Computed values

bixbyite indium sesquioxide, zirconium–vacancy complex (Zr_{In}–V_{In}), charge -1, spin 1/2, on the In site with 6 O at a mean 2.18 Å and the In site with 6 O at a mean 2.19 Å, about C1 symmetry, nucleus: In with 6 O at 2.10 to 2.27 Å, 2.22 Å from the atom with the most spin / r2SCAN on HSE06 geometries (remark: this charge is never the stable one; the isotropic part lacks core polarization) / isotropic hyperfine coupling constant a_iso for ¹¹⁵In: -79.2 MHz / ¹¹⁵In anisotropic HF coupling A_aniso (A∥ = A_iso + 2A_aniso): -2.75 MHz
zinc-blende InP (F-43m), vacancy of P next to interstitial H, charge +1, spin 1/2, about Cs symmetry, nucleus: In with 3 P at 2.56 to 2.60 Å, with the most spin / DD-PBE0 on HSE06 geometries (remark: this charge is never the stable one; the isotropic part lacks core polarization) / isotropic hyperfine coupling constant a_iso for ¹¹⁵In: 2490 MHz / ¹¹⁵In anisotropic HF coupling A_aniso (A∥ = A_iso + 2A_aniso): 112 MHz
hexagonal gallium mononitride, indium–vacancy complex (In_{Ga}–V_{Ga}), charge 0, spin 3/2, about Cs symmetry, nucleus: In with 4 N at 2.06 to 2.15 Å, part of the defect, 3.22 Å from the atom with the most spin / HSE06 hybrid DFT (remark: the isotropic part lacks core polarization) / isotropic hyperfine coupling constant a_iso for ¹¹⁵In: -25.1 MHz / ¹¹⁵In anisotropic HF coupling A_aniso (A∥ = A_iso + 2A_aniso): 0.78 MHz